Compound & Symmetry & System & Method & Remark & Result \\
\hline
HfZrO4 & Pc & Mg on Hf's site next to Si on Hf's site, an ordered alloy & PBE0 & some electrons of Mg_Hf–Si_Hf(-4) may be the host's own; Mg_Hf–Si_Hf(-4) may not be converged; some electrons of Si_Hf(-2) may be the host's own & pair binding energy ($\mathrm{Mg_{Hf}}$ (q = -2) + $\mathrm{Si_{Hf}}$ (q = -2) → ($\mathrm{Mg_{Hf}}$–$\mathrm{Si_{Hf}}$) (q = -4), > 0 is attractive) -0.05 eV \\
scheelite hafnium germanate & - & $\mathrm{H_{i}}$, growth conditions giving the lowest defect formation energy & r2SCAN with HSE06 band edges & - & formation energy for E$_F$ in the middle of the band gap 1.46 eV \\
chalcopyrite copper aluminum ditelluride & - & (110) slab, CuAlTe$_2$-terminated, with CuAlTe$_2$ beneath & r2SCAN+rVV10 & - & γ$_{surf}$ 0.52 J/m2 \\
triclinic silver dimolybdate & - & $\mathrm{V_{Mo}}$, atomic position 2i: 0.33, 0.32, 0.75 & r2SCAN with HSE06 band edges & further charges may be stable & (-1/-2) defect level above the top of the valence band 1.36 eV; (-1/-2) defect level below the bottom of the conduction band 1.73 eV; (-2/-5) defect level above the top of the valence band 2.35 eV; (-2/-5) defect level below the bottom of the conduction band 0.73 eV; (-5/-6) defect level above the top of the valence band 2.75 eV; (-5/-6) defect level below the bottom of the conduction band 0.33 eV \\
Os$_2$Si$_3$ (osmium sesquisilicide) & Pbcn & $\mathrm{Ga_{Si}}$, position 8d, fractional coordinates 0.13, 0.4, 0.4, growth limit with the lowest E$_{form}$ for this defect & r2SCAN with HSE06 band edges & - & formation energy for E$_F$ in the middle of the band gap 0.16 eV \\
CaNi$_2$O$_5$ & Pmmn & (021) slab, terminated by 2 O, with O beneath, from the bulk band edges & HSE06 & - & E$_{vac}$ − E$_{VBM}$ 6.68 eV \\
Si (silicon) & - & ($\mathrm{Pd_{Si}}$–$\mathrm{H_{i}}$) defect complex & HSE06 & - & pair binding energy ($\mathrm{Pd_{Si}}$ (q = 0) + $\mathrm{H_{i}}$ (q = +1) → ($\mathrm{Pd_{Si}}$–$\mathrm{H_{i}}$) (q = +1), > 0 is attractive) 1.23 eV; pair binding energy ($\mathrm{Pd_{Si}}$ (q = -1) + $\mathrm{H_{i}}$ (q = +1) → ($\mathrm{Pd_{Si}}$–$\mathrm{H_{i}}$) (q = 0), > 0 is attractive) 1.64 eV; pair binding energy ($\mathrm{Pd_{Si}}$ (q = 0) + $\mathrm{H_{i}}$ (q = -1) → ($\mathrm{Pd_{Si}}$–$\mathrm{H_{i}}$) (q = -1), > 0 is attractive) 1.58 eV \\
alpha-alumina & - & ($\mathrm{La_{Al}}$–$\mathrm{O_{i}}$) defect complex & HSE06 & - & pair binding energy (E$_F$ at midgap, > 0 is attractive) 0.73 eV; pair binding energy (E$_F$ at the CBM, > 0 is attractive) 0.69 eV; pair binding energy (neutral defects, > 0 is attractive) 0.73 eV \\